DFT results

P42/nmc tetragonal HfO₂ containing 6.25% cerium on the metal sites, ε_xx = ε_yy = -1% referred to the polar phase's (001) plane, this phase's own lowest-energy orientation, one SQS realization, Hf₃₀Ce₂O₆₄
functional: HSE06 on r2SCAN+rVV10 geometries
remark: not checked against measurements
theoretical energy band gap (counting any defect levels): 4.3 eV

substitutional P at the Ni site of the Σ5 (210)[001] symmetric tilt grain boundary in CsCl-type NiAl, lowest-energy site, one solute atom per 0.73 nm²
functional: r²SCAN
solute-to-nearest-Ni distance for the P solute: 2.18 angstrom
solute-to-nearest-Al distance for the P solute: 2.46 angstrom
P solute charge from Bader analysis: -1.66 e
Voronoi atomic volume of segregated P: 12.4 Å³

gaseous Pt(OAc), name: (acetato)platinum
functional: ωB97M-V//ωB97X-D3(BJ)
remark: not checked against measurements; unsure, as CCSD(T) disagrees
VDE of the anion after isomerisation: 2.48 eV

complex formation equilibrium [In(H₂O)₆]³⁺ + C₂H₈N₂ ⇄ [In(C₂H₈N₂)(H₂O)₄]³⁺ + 2 H₂O in aqueous medium, ligand, in any protonation state: ethylenediamine
functional: ωB97M-V/C-PCM//B3LYP-D4 with no outer waters
remark: the same calculation in ωB97M-V/SMD missed its lab check
log10 of the association constant at 25 °C: 22.7

quartz (silica) (space group P3₂21), Hf–vacancy defect pair (Hf_Si–V_O), charge -1, spin 1/2, about C1 symmetry, nucleus: Hf with 3 O at 1.96 to 1.97 Å and 1 Si at 2.62 Å, part of the defect and with the most spin
functional: r2SCAN on HSE06 geometries
remark: a lower, rearranged state exists
∫(ρ↑ − ρ↓) dV over the atom's Voronoi cell: 0.527 electrons

amorphous HfO₂ film on amorphous InGaZnO₄, O atom (bonded to 1 Ga at 1.97 Å and 2 In at 2.12 to 2.17 Å; 2.0 Å into the amorphous InGaZnO4 from the interface) in a stack
functional: HSE
remark: one small model of the interface
ground-state IAO charge of O: -0.84 e

NH₃* + I* -> NH₂* + HI* step on the Si-terminated CoSi₂(111) slab
functional: harmonic transition-state theory on rev-vdW-DF2
remark: this method missed its lab check on barriers
log10 of the site-normalized forward rate constant in s⁻¹ at unit coverages, 200 °C: -1.9
log10 of the site-normalized forward rate constant in s⁻¹ at unit coverages, 300 °C: 0.7
log10 of the site-normalized forward rate constant in s⁻¹ at unit coverages, 400 °C: 2.4
log10(k_rev/s⁻¹) at 300 °C, per site at unit coverages: 9.4

the gas-phase dissociative electron attachment e⁻ + AlMe2(NiPr2) → AlMe(NiPr2) + CH3⁻
functional: r2SCAN-D4//ωB97X-D3(BJ)
remark: not checked against measurements
thermochemical threshold at 0 K: 3.38 eV

gas-phase reaction SiCl3OC(CH3)(CHC(CH3)(O)) → CH3C(O)CHCCH2 + SiCl3OH
functional: transition-state theory on PBE0-D3(BJ) with Lindemann falloff
remark: the same calculation in ωB97M-V missed its lab check on main-group rates
log10 of the pressure-dependent rate constant in s⁻¹ at 300 °C and 100 Pa of N₂: -13.6

the reaction CH2CHC* → CHCHC* + H* on Ni/Si-terminated NiSi(010) (axes b < a < c)
functional: harmonic transition-state theory on optB88-vdW//rev-vdW-DF2
remark: the same calculation in rev-vdW-DF2 missed its lab check on barriers
log10(k_f/s⁻¹) at 200 °C: -0.1
log10(k_f/s⁻¹) at 300 °C: 2.2
log10(k_f/s⁻¹) at 400 °C: 3.9
log10(k_rev/s⁻¹) at 300 °C, per site at unit coverages: 2.9

HfO₂ doped with 6.25% Mo (cation-site basis) in the polar orthorhombic Pca2_1 phase, with 3.12% cation vacancies (cation-site basis) as charge compensation, stress-free, single Hf₂₉Mo₂O₆₄ special quasirandom structure, collective polarization reversal through the Pbcm intermediate with oxygen crossing the cation planes
functional: GGA-PBEsol
remark: not checked against measurements
ferroelectric switching barrier: 153.2 meV per formula unit
ΔE(reversed − initial), same dopant site occupancy: 3.5 meV per formula unit
P_sp (half the switching charge along c): 68.2 μC cm⁻²

amorphous indium gallium oxide with an atomic In:Ga ratio of 3:1, O atom (bonded to 2 In and 1 Ga; to 3 In and 1 Ga without the defect; 2.39 Å from the defect) at an O vacancy (charge 0; the missing O was bonded to 4 In; nearest metals In at 1.9 Å, In at 2.1 Å, In at 2.3 Å, In at 3.0 Å and Ga at 3.2 Å)
functional: r²SCAN
remark: not checked against measurements; a learned potential made the glass; it may ionize in a larger cell; with the core hole its sign may differ
initial-state ΔBE(O 1s) vs. the O mean in the defect-free film: -0.22 eV
O 1s BE shift (initial state only, same atom, defective minus pristine): 0.05 eV